Relaxed structures from a DFT study of these cases:
- C on O's site with added F near the interface of amorphous HfO2 on amorphous InGaZnO4
- C on O's site near the interface of amorphous HfO2 on amorphous InGaZnO4

They can include metastable forms and reference structures, such as a clean host or a free molecule. Learned potentials proposed many of the starting structures, and made any amorphous part.

A periodic cell (CFGa20Hf40In20O159Zn20, charge +1), relaxed in r2SCAN:
261
Lattice="11 0 0 0 11 0 0 0 26.3517" pbc="T T T"
O 7.879 1.051 0.04
O 6.108 8.392 0.075
In 1.792 9.303 0.208
O 5.231 0.068 0.418
O 4.431 5.697 0.446
Ga 0.917 4.353 0.699
O 3.51 8.272 0.664
In 9.548 2.198 0.865
O 10.415 5.591 0.898
Zn 5.321 1.995 0.964
O 0.312 7.955 1.087
O 7.659 9.782 1.52
Zn 7.088 7.57 1.58
O 7.271 5.48 1.659
In 4.924 9.586 1.816
In 9.773 9.629 1.827
O 0.843 10.299 1.817
In 1.956 1.063 1.88
O 1.916 5.391 1.946
O 0.833 2.874 1.972
Zn 7.357 0.607 2.078
O 3.742 2.174 2.143
In 3.706 6.63 2.214
O 8.909 7.504 2.246
Ga 9.057 5.534 2.294
O 6.687 2.44 2.351
O 9.364 0.823 2.549
Ga 0.735 6.787 2.457
O 9.279 3.666 2.677
Zn 6.224 4.248 2.739
O 5.452 7.768 2.742
Zn 3.016 3.795 2.83
O 3.301 10.478 2.804
O 2.064 7.842 3.131
O 4.592 4.901 3.41
O 5.932 10.89 3.398
Ga 1.715 9.646 3.543
O 10.548 5.952 3.631
Zn 4.33 0.993 3.682
In 0.203 3.871 3.788
Zn 8.161 2.504 3.859
O 10.447 9.354 3.888
O 1.349 0.665 4.036
O 7.796 6.025 4.395
In 10.311 0.445 4.535
O 2.115 4.034 4.539
In 9.242 7.675 4.468
In 5.918 7.239 4.696
Ga 6.941 10.428 4.838
O 3.812 6.864 4.919
O 7.41 8.7 4.933
O 8.271 0.761 5.131
O 6.87 3.284 5.126
O 10.37 2.618 5.186
O 3.891 1.798 5.369
O 2.213 9.49 5.396
In 3.798 4.826 5.473
Ga 7.405 4.894 5.796
In 2.165 0.696 6.031
Zn 5.551 2.183 6.146
Ga 3.155 8.071 6.094
O 5.802 5.708 6.265
O 6.146 0.137 6.362
O 10.109 7.584 6.369
O 0.142 10.81 6.42
Zn 0.561 8.867 6.641
O 4.886 8.586 6.683
Ga 10.826 3.064 6.922
Ga 7.928 1.022 7.026
O 0.312 4.801 7.19
O 8.54 4.988 7.231
O 1.96 7.475 7.34
Ga 10.011 6.113 7.41
O 3.465 4.422 7.49
Ga 5.038 10.221 7.514
O 1.203 1.961 7.631
Zn 5.78 7.105 7.641
O 9.345 2.202 7.719
O 3.318 10.869 7.663
O 6.63 2.205 7.806
O 8.678 10.562 7.839
Zn 1.927 5.629 7.956
In 10.566 0.418 8.352
O 7.337 7.536 8.642
In 7.921 3.612 8.785
O 0.851 9.645 8.822
Zn 2.369 2.279 9.134
Ga 4.449 4.603 9.076
O 4.626 6.555 9.129
O 10.537 6.651 9.146
Ga 2.6 10.161 9.221
O 5.783 10.545 9.175
In 7.817 9.406 9.343
Zn 5.755 1.552 9.54
O 6.284 4.662 9.535
O 4.202 2.793 9.73
O 2.553 5.489 9.903
Ga 0.185 8.271 9.877
O 3.777 8.954 9.931
O 9.556 4.037 9.961
O 2.652 0.6 10.349
O 10.545 0.933 10.357
F 7.506 2.256 10.428
In 6.43 6.623 10.371
Ga 3.325 7.186 10.422
Ga 9.829 5.726 10.588
O 9.594 8.823 10.562
O 1.5 3.005 10.781
O 1.557 7.778 11.002
Ga 5.127 9.787 10.984
O 6.625 8.655 11.162
In 8.575 0.271 11.345
In 10.492 2.862 11.362
Ga 1.812 4.728 11.425
O 8.265 6.226 11.413
Zn 1.078 0.451 11.514
O 5.854 0.567 11.487
O 4.656 6.784 11.848
In 3.599 2.208 11.863
O 0.065 5.181 11.852
O 3.345 4.209 12.265
In 8.616 8.213 12.371
C 5.48 1.227 12.573
O 4.343 9.591 12.671
O 1.032 9.934 12.693
O 10.401 1.526 12.938
Ga 1.134 8.111 12.877
Ga 4.443 5.384 13.038
O 2.211 1.28 13.13
Zn 7.674 5.355 13.138
O 8.697 10.124 13.115
O 10.417 7.427 13.243
O 6.025 4.505 13.42
O 2.063 6.558 13.401
Zn 5.504 8.231 13.412
O 6.187 1.13 13.581
Zn 2.904 10.421 13.619
O 7.252 7.358 13.722
Zn 10.414 10.497 13.675
O 0.949 3.876 13.793
O 9.225 4.743 14.041
Hf 0.087 5.652 14.125
Hf 0.822 2.083 14.421
O 4.09 5.48 14.872
O 1.487 8.525 14.875
O 4.68 8.117 15.226
Hf 2.881 7.099 15.326
O 0.077 0.073 15.392
Zn 8.205 7.122 15.394
O 4.678 2.402 15.532
Hf 5.6 4.25 15.514
O 2.652 10.738 15.485
O 10.119 2.579 15.617
O 7.336 3.051 15.638
Hf 6.455 1.244 15.806
O 1.431 5.718 15.846
O 8.072 0.153 15.853
O 9.9 6.151 15.964
O 5.17 10.703 15.965
O 1.979 2.293 16.125
Hf 8.955 4.236 16.116
O 7.082 5.625 16.084
Hf 9.641 0.907 16.612
Hf 1.212 9.717 16.588
Hf 3.633 1.009 16.664
O 7.608 8.425 16.695
Hf 5.694 8.92 16.778
O 2.423 7.967 17.21
O 10.699 8.264 17.186
O 5.28 4.34 17.507
O 10.814 4.254 17.453
Hf 0.45 6.424 17.466
O 5.758 1.421 17.816
Hf 1.675 3.418 17.755
O 5.112 7.319 17.908
O 10.461 10.588 17.936
O 8.271 4.5 18.023
O 2.384 10.76 17.983
Hf 6.661 5.896 18.218
Hf 9.002 8.78 18.238
O 9.209 1.964 18.287
O 3.319 2.315 18.376
O 2.04 5.27 18.579
O 5.069 9.795 18.601
O 7.948 10.449 18.677
O 0.822 2.195 19.009
O 8.054 7.166 19.076
Hf 3.541 8.397 19.067
Hf 5.153 3.123 19.151
Hf 9.814 3.786 19.258
O 10.516 6.025 19.287
Hf 9.595 0.505 19.701
O 1.573 7.806 19.68
Hf 6.254 0.165 19.802
Hf 2.452 0.827 19.787
O 5.854 5.112 19.845
O 6.785 2.354 20.099
O 9.909 8.785 20.06
O 4.488 1.199 20.329
Hf 1.35 5.822 20.441
O 8.606 4.761 20.545
O 2.903 9.888 20.486
O 0.455 0.128 20.608
O 4.224 7.478 20.654
O 9.587 2.276 20.791
O 4.094 3.751 20.807
O 0.374 4.118 20.803
Hf 9.223 6.682 20.899
O 8.077 0.185 21.015
Hf 0.715 9.095 21.092
O 5.954 9.872 21.424
O 2.228 1.98 21.471
Hf 4.685 5.603 21.644
Hf 7.525 3.438 21.659
O 0.142 7.013 21.759
O 7.838 7.8 21.81
Hf 0.335 2.32 21.876
O 2.538 5.901 22.03
Hf 4.111 2.292 22.338
O 6.547 5.119 22.333
Hf 4.162 9.161 22.272
Hf 7.914 9.741 22.418
O 2.09 8.663 22.574
O 10.064 9.513 22.585
O 4.004 0.157 22.805
O 6.149 2.355 22.822
O 9.009 5.714 22.863
O 5.102 7.366 23.076
O 4.168 4.25 23.233
O 8.676 2.934 23.254
O 0.561 0.842 23.432
O 0.409 3.427 23.525
Hf 7.27 6.692 23.537
Hf 1.545 6.947 23.502
O 8.534 0.09 24.026
O 7.301 8.724 24.117
O 3.268 2.065 24.273
Hf 9.696 4.432 24.345
Hf 10.412 10.421 24.39
O 6.138 0.273 24.511
O 3.968 9.229 24.485
Hf 7.285 2 24.575
O 0.111 6.015 24.63
O 2.978 6.335 24.723
Hf 4.142 0.212 24.846
O 5.909 5.817 24.873
O 0.637 8.616 24.87
Hf 1.218 2.051 24.989
Hf 4.06 4.341 25.213
O 8.503 6.298 25.276
Hf 4.622 7.406 25.331
O 8.279 3.574 25.64
O 5.598 3.002 25.666
Hf 7.294 10.028 25.777
O 10.817 0.803 25.919
O 10.78 3.349 25.91
Hf 10.172 7.266 25.905
O 9.336 9.248 25.92
O 2.302 3.676 25.988
O 2.41 0.373 26.079
Zn 7.015 4.944 26.197

A periodic cell (CFGa20Hf40In20O159Zn20, charge +1), relaxed in r2SCAN:
261
Lattice="11 0 0 0 11 0 0 0 26.3517" pbc="T T T"
O 7.904 1.09 0.083
O 6.084 8.448 0.087
In 1.762 9.347 0.232
O 5.238 0.115 0.478
O 4.412 5.735 0.451
Ga 0.869 4.388 0.717
O 3.476 8.306 0.669
In 9.576 2.192 0.905
O 10.387 5.628 0.886
Zn 5.28 2.042 0.988
O 0.267 7.988 1.119
Zn 7.042 7.55 1.54
O 7.645 9.804 1.545
O 7.236 5.484 1.611
In 4.894 9.597 1.824
In 1.911 1.078 1.906
In 9.733 9.618 1.851
O 0.791 10.32 1.854
O 0.77 2.878 1.978
O 1.87 5.412 1.972
Zn 7.302 0.62 2.09
O 3.696 2.184 2.174
In 3.649 6.66 2.184
Ga 9.017 5.54 2.257
O 8.841 7.497 2.272
O 6.62 2.44 2.416
Ga 0.684 6.808 2.481
O 9.302 0.869 2.623
O 9.238 3.685 2.655
Zn 6.182 4.269 2.683
O 5.41 7.761 2.723
Zn 2.973 3.824 2.805
O 3.257 10.48 2.814
O 2.026 7.855 3.147
O 4.565 4.919 3.406
O 5.883 10.868 3.431
O 10.501 5.955 3.64
Ga 1.685 9.654 3.566
Zn 4.281 0.985 3.691
Zn 8.156 2.468 3.846
In 0.137 3.869 3.794
O 10.376 9.32 3.912
O 1.296 0.646 4.077
O 7.74 5.949 4.369
O 2.055 3.996 4.516
In 9.166 7.639 4.475
In 10.249 0.405 4.555
In 5.853 7.137 4.639
O 3.752 6.853 4.934
Ga 6.856 10.342 4.868
O 7.311 8.61 4.979
O 8.205 0.634 5.176
O 10.255 2.6 5.162
O 6.897 3.159 5.189
O 3.828 1.736 5.401
In 3.719 4.806 5.449
O 2.146 9.464 5.433
Ga 7.348 4.819 5.762
In 2.095 0.658 6.074
Zn 5.511 2.115 6.098
Ga 3.071 8.027 6.125
O 5.733 5.61 6.213
O 6.067 0.041 6.423
O 10 7.551 6.402
O 0.049 10.779 6.44
Zn 0.471 8.833 6.644
O 4.777 8.536 6.767
Ga 10.699 3.008 6.907
Ga 7.854 0.923 7.028
O 0.185 4.741 7.193
O 8.445 4.923 7.228
O 1.847 7.405 7.334
O 3.342 4.406 7.426
Ga 9.897 6.066 7.419
O 1.069 1.924 7.643
Zn 5.693 7.002 7.58
Ga 4.924 10.161 7.574
O 9.232 2.129 7.709
O 3.218 10.831 7.732
O 6.554 2.111 7.817
Zn 1.812 5.553 7.946
O 8.594 10.492 7.904
In 10.487 0.369 8.386
O 7.275 7.371 8.572
In 7.783 3.55 8.72
O 0.738 9.563 8.773
O 4.541 6.453 9.046
Ga 4.263 4.52 9.053
Zn 2.095 2.217 9.229
O 10.391 6.502 9.19
Zn 5.409 1.54 9.301
In 7.749 9.236 9.277
Ga 2.471 10.059 9.263
O 5.651 10.561 9.283
O 6.134 4.511 9.524
O 3.945 2.72 9.584
Ga 0.061 8.173 9.812
O 2.474 5.338 9.907
O 3.708 8.851 9.901
O 9.257 3.769 10.086
In 6.351 6.486 10.328
Ga 3.253 7.046 10.335
O 2.503 0.482 10.404
O 10.525 0.876 10.38
O 9.484 8.789 10.472
Ga 9.684 5.484 10.581
O 1.526 7.771 10.818
Ga 5.089 9.59 10.894
O 6.428 1.959 10.968
O 1.49 2.919 10.964
O 6.625 8.556 11.022
In 8.542 0.196 11.332
O 8.176 6.132 11.396
In 10.468 2.748 11.482
Ga 1.819 4.71 11.604
Zn 0.992 0.266 11.664
O 4.613 6.706 11.722
In 3.504 2.036 11.817
O 10.869 4.871 11.831
C 5.743 1.708 11.999
O 3.442 4.047 12.26
In 8.691 8.094 12.331
O 0.574 9.69 12.579
Ga 1.196 7.949 12.696
O 4.713 9.851 12.654
Ga 4.5 5.316 12.946
O 1.833 6.123 12.887
O 6.393 1.344 13.041
O 10.488 1.35 13.011
O 8.532 10.005 13.081
O 2.304 1.028 13.248
Zn 7.624 5.27 13.182
O 10.451 7.311 13.217
O 6.005 4.374 13.485
Zn 5.734 8.425 13.5
O 7.293 7.297 13.679
Zn 3.128 10.288 13.805
Zn 10.23 10.38 13.794
O 0.968 3.719 13.948
O 9.196 4.618 14.023
Hf 0.09 5.534 14.042
O 2.453 8.428 14.031
Hf 0.873 1.901 14.529
O 4.281 5.778 14.725
Hf 6.52 1.247 15.059
O 4.984 8.342 15.3
Zn 8.183 7.056 15.385
Hf 3.195 7.3 15.429
O 4.749 2.283 15.46
O 0.068 10.933 15.468
O 8.067 0.19 15.614
O 10.081 2.435 15.64
O 7.262 2.996 15.624
Hf 5.433 4.258 15.616
O 1.44 6.178 15.574
O 2.806 10.585 15.712
O 9.874 6.085 15.908
O 5.418 10.85 16.002
Hf 8.922 4.144 16.064
O 7.052 5.58 16.052
O 1.976 2.026 16.252
F 3.369 4.29 16.476
Hf 9.543 0.826 16.66
O 7.81 8.433 16.679
Hf 3.875 0.997 16.823
Hf 5.95 9.066 16.89
Hf 1.285 9.895 16.88
O 10.814 8.31 17.146
O 2.544 8.178 17.186
O 10.937 4.25 17.328
Hf 0.422 6.382 17.303
O 5.597 4.242 17.609
Hf 1.839 3.461 17.668
O 5.235 7.397 17.857
O 8.417 4.58 17.976
O 10.618 10.661 18.011
O 5.633 1.381 18.131
Hf 6.749 5.916 18.225
O 2.497 10.809 18.196
O 9.289 2.005 18.293
Hf 9.14 8.798 18.268
O 3.382 2.367 18.475
O 2 5.406 18.491
O 8.091 10.532 18.515
O 5.181 9.852 18.673
O 0.923 2.376 19.115
O 8.112 7.244 19.103
Hf 3.606 8.546 19.11
Hf 9.946 3.827 19.208
O 10.553 6.137 19.224
Hf 5.211 3.17 19.261
Hf 9.683 0.571 19.739
O 1.645 7.969 19.715
Hf 6.282 0.303 19.809
Hf 2.507 0.989 19.921
O 5.839 5.273 19.86
O 9.976 8.906 20.088
O 6.859 2.458 20.203
Hf 1.376 5.954 20.358
O 4.541 1.296 20.519
O 8.651 4.808 20.459
O 2.999 9.995 20.596
O 0.532 0.228 20.662
O 4.278 7.585 20.664
O 9.643 2.354 20.786
O 0.372 4.277 20.845
O 4.132 3.835 20.871
Hf 9.263 6.701 20.886
O 8.127 0.188 20.951
Hf 0.767 9.196 21.149
O 5.995 9.954 21.505
O 2.265 2.108 21.613
Hf 4.71 5.703 21.644
Hf 7.647 3.559 21.712
O 0.161 7.092 21.741
O 7.915 7.842 21.838
Hf 0.361 2.48 21.915
O 2.559 5.978 21.978
O 6.571 5.194 22.335
Hf 4.197 9.265 22.309
Hf 4.179 2.392 22.42
Hf 7.923 9.784 22.414
O 2.114 8.718 22.633
O 10.102 9.596 22.609
O 9.006 5.663 22.825
O 4.011 0.25 22.891
O 6.238 2.467 22.896
O 5.118 7.43 23.098
O 8.819 2.926 23.256
O 4.195 4.34 23.27
O 0.549 0.94 23.468
Hf 1.565 6.971 23.464
O 0.491 3.543 23.58
Hf 7.289 6.738 23.552
O 8.536 0.16 24.031
O 7.314 8.787 24.126
O 3.328 2.17 24.383
Hf 9.719 4.492 24.369
Hf 10.424 10.487 24.406
O 3.997 9.293 24.522
O 6.147 0.35 24.574
Hf 7.384 2.012 24.563
O 0.124 6.083 24.624
O 2.975 6.375 24.721
Hf 4.154 0.27 24.908
O 5.928 5.897 24.891
O 0.625 8.688 24.894
Hf 1.231 2.106 25.021
Hf 4.022 4.374 25.234
O 8.536 6.358 25.235
Hf 4.616 7.448 25.316
O 8.272 3.625 25.597
O 5.612 3.124 25.769
Hf 7.291 10.068 25.798
O 10.757 3.366 25.926
Hf 10.176 7.329 25.885
O 9.325 9.304 25.933
O 10.842 0.836 25.965
O 2.273 3.733 26.044
O 2.408 0.411 26.121
Zn 6.897 4.849 26.186

A periodic cell (CFGa20Hf40In20O159Zn20, charge -3), relaxed in r2SCAN:
261
Lattice="11 0 0 0 11 0 0 0 26.3517" pbc="T T T"
O 7.851 1.078 0.054
O 6.058 8.425 0.108
In 1.74 9.336 0.228
O 5.202 0.095 0.429
O 4.372 5.746 0.468
Ga 0.865 4.382 0.728
O 3.445 8.293 0.695
In 9.507 2.219 0.903
O 10.379 5.636 0.938
Zn 5.296 2.03 0.995
O 0.231 8.007 1.105
O 7.641 9.809 1.536
Zn 7.027 7.559 1.598
O 7.213 5.475 1.689
In 4.859 9.598 1.808
O 0.776 10.334 1.833
In 1.902 1.078 1.918
In 9.725 9.633 1.858
O 0.786 2.887 1.99
O 1.866 5.422 1.954
Zn 7.326 0.639 2.071
O 3.705 2.151 2.152
O 6.7 2.459 2.333
Ga 8.995 5.551 2.326
In 3.662 6.63 2.288
O 8.845 7.51 2.277
Ga 0.658 6.799 2.449
O 9.32 0.864 2.611
O 9.248 3.688 2.683
Zn 2.964 3.793 2.769
O 5.407 7.793 2.768
O 3.239 10.484 2.813
Zn 6.253 4.228 2.876
O 1.971 7.874 3.113
O 5.868 10.911 3.324
O 4.545 4.822 3.378
Ga 1.65 9.661 3.571
Zn 4.256 0.984 3.723
O 10.502 5.96 3.653
In 0.133 3.868 3.838
Zn 8.218 2.476 3.93
O 10.39 9.344 3.902
O 1.305 0.661 4.084
O 7.738 5.987 4.41
O 2.058 3.96 4.474
In 9.195 7.643 4.513
In 10.282 0.411 4.61
O 3.684 6.765 4.745
In 5.848 7.221 4.729
Ga 6.902 10.396 4.724
O 7.367 8.679 4.891
O 6.821 3.253 5.083
O 8.236 0.661 5.17
O 10.236 2.605 5.196
O 3.826 1.813 5.404
In 3.7 4.756 5.444
O 2.214 9.469 5.381
Ga 7.35 4.851 5.847
Ga 3.028 7.931 5.967
In 2.126 0.655 6.107
Zn 5.558 2.104 6.118
O 5.983 0.063 6.165
O 5.693 5.636 6.151
O 10.036 7.544 6.407
O 4.813 8.334 6.538
O 0.12 10.724 6.455
Zn 0.516 8.785 6.786
Ga 10.656 3.088 6.983
Ga 7.866 0.805 7.069
O 0.354 4.781 7.107
O 8.678 4.763 7.069
O 1.912 7.379 7.279
Ga 4.981 9.999 7.303
Ga 10.003 6.028 7.419
O 3.357 4.568 7.453
O 1.08 1.938 7.598
O 9.264 2.032 7.712
Zn 5.565 6.844 7.71
O 3.313 10.721 7.671
O 6.605 1.985 7.817
O 8.683 10.411 7.898
Zn 1.831 5.612 8.197
In 10.546 0.321 8.411
O 7.287 7.204 8.473
O 6.341 4.63 8.739
O 0.819 9.507 8.793
O 5.984 10.188 8.752
In 7.958 3.417 8.871
Ga 4.513 4.42 8.923
O 10.581 6.67 9.127
In 7.713 9.077 9.147
Zn 2.15 2.262 9.168
Zn 5.507 1.239 9.262
O 4.524 6.322 9.317
Ga 2.577 10.021 9.253
O 4.011 2.732 9.436
O 9.827 4.071 9.492
Ga 0.085 8.283 9.996
O 3.735 8.805 9.971
O 2.238 5.52 10.21
O 2.339 0.489 10.293
In 6.445 6.389 10.321
O 10.363 0.769 10.365
O 9.403 8.812 10.411
Ga 9.796 5.626 10.472
Ga 3.193 7.093 10.647
O 1.36 2.835 10.848
O 8.14 2.745 11.044
O 6.543 8.518 10.962
C 5.371 0.604 11.077
Ga 5.022 9.712 11.106
In 10.281 2.694 11.16
F 5.775 4.514 11.204
O 1.449 7.972 11.193
O 8.263 6.144 11.316
Zn 0.888 0.307 11.596
In 7.349 0.827 11.712
In 3.737 1.806 11.657
Ga 1.759 4.417 11.696
O 10.852 4.976 11.827
O 4.463 6.715 12.041
O 3.46 3.807 12.28
In 8.472 8.309 12.255
Zn 7.757 3.709 12.745
O 8.299 10.336 12.715
Ga 4.684 5.042 12.775
O 4.181 9.398 12.766
O 0.319 9.96 12.778
O 10.651 1.676 13.051
Ga 0.909 8.265 13.053
O 2.5 1.008 13.223
O 10.219 7.37 13.174
Zn 5.306 8.036 13.439
O 7.327 1.928 13.469
O 1.169 3.957 13.618
O 6.308 4.652 13.645
O 1.737 6.581 13.59
Zn 9.875 10.919 13.638
O 7.141 7.741 13.732
Hf 10.913 5.565 13.888
O 9.025 4.627 14.097
Zn 3.099 10.278 14.052
Hf 1.211 2.104 14.346
Zn 7.694 6.104 14.3
O 4.103 5.393 14.679
O 1.756 8.751 14.798
Hf 7.145 1.14 15.193
Hf 2.855 6.94 15.298
O 4.621 8.006 15.334
O 8.83 0.034 15.407
O 5.364 2.342 15.413
O 0.57 0.36 15.556
Hf 5.51 4.323 15.559
O 2.654 2.452 15.885
O 10.911 2.862 15.887
O 10.32 5.982 15.852
O 5.797 10.782 15.871
O 3.166 10.618 15.984
O 8.254 2.507 16.093
O 7.188 5.396 16.088
O 1.839 5.417 16.211
Hf 9.167 4.323 16.308
Hf 4.222 1.181 16.647
Hf 9.957 1.172 16.601
Hf 1.26 9.753 16.653
Hf 5.693 8.94 16.756
O 7.458 8.126 16.919
O 2.341 7.836 17.191
O 10.731 8.241 17.162
Hf 1.721 3.454 17.43
O 5.244 4.405 17.517
Hf 0.601 6.428 17.516
O 10.841 4.368 17.706
O 10.407 10.607 17.853
O 5.048 7.386 18.006
O 5.741 1.473 18.062
O 8.335 4.613 18.124
Hf 8.988 8.786 18.141
Hf 6.707 6.078 18.193
O 3.375 2.32 18.3
O 2.208 10.346 18.324
O 9.315 1.971 18.392
O 4.999 9.919 18.521
O 7.898 10.439 18.599
O 0.949 2.095 18.72
O 2.094 5.123 18.738
Hf 3.463 8.508 19.031
Hf 5.135 3.219 19.196
O 8.107 7.201 19.198
Hf 9.833 3.762 19.373
O 10.574 6.136 19.384
Hf 6.229 0.256 19.73
Hf 9.601 0.423 19.68
Hf 2.434 0.888 19.694
O 1.597 7.793 19.732
O 5.862 5.27 19.826
O 9.925 8.957 20.006
O 6.778 2.491 20.17
O 4.471 1.285 20.39
Hf 1.345 5.767 20.458
O 0.467 0.193 20.635
O 2.91 9.933 20.626
O 8.659 4.785 20.654
O 4.201 7.608 20.69
O 9.631 2.197 20.842
O 4.103 3.847 20.842
O 0.373 4.055 20.852
Hf 9.232 6.73 20.932
O 8.024 0.198 20.953
Hf 0.751 9.141 21.067
O 2.212 2.014 21.432
O 5.919 9.923 21.451
Hf 4.654 5.734 21.624
Hf 7.459 3.55 21.718
O 0.117 7.077 21.817
Hf 0.326 2.244 21.918
O 7.843 7.856 21.862
O 2.526 5.967 22.059
Hf 4.069 2.34 22.336
Hf 4.128 9.228 22.256
O 6.495 5.218 22.353
Hf 7.841 9.807 22.402
O 2.039 8.722 22.641
O 10.02 9.588 22.587
O 3.981 0.226 22.846
O 6.105 2.424 22.882
O 8.957 5.754 22.942
O 5.062 7.41 23.116
O 8.639 2.968 23.269
O 4.127 4.309 23.253
O 0.591 0.823 23.487
Hf 1.494 7.002 23.5
O 0.355 3.402 23.569
Hf 7.228 6.758 23.584
O 8.49 0.158 24.021
O 7.242 8.791 24.135
O 3.225 2.123 24.305
Hf 9.666 4.444 24.36
Hf 10.361 10.438 24.389
O 6.1 0.318 24.533
O 3.919 9.28 24.538
Hf 7.262 2.028 24.581
O 0.069 6.039 24.657
O 2.922 6.372 24.747
Hf 4.101 0.257 24.866
O 5.864 5.856 24.906
O 0.579 8.65 24.897
Hf 1.179 2.079 25.036
Hf 4.007 4.378 25.215
O 8.432 6.371 25.34
Hf 4.556 7.437 25.354
O 8.237 3.613 25.649
O 5.563 3.061 25.71
Hf 7.244 10.062 25.795
O 10.756 0.841 25.937
Hf 10.118 7.295 25.913
O 9.28 9.282 25.915
O 10.73 3.385 25.953
O 2.256 3.708 26.024
O 2.364 0.408 26.112
Zn 6.918 4.925 26.237
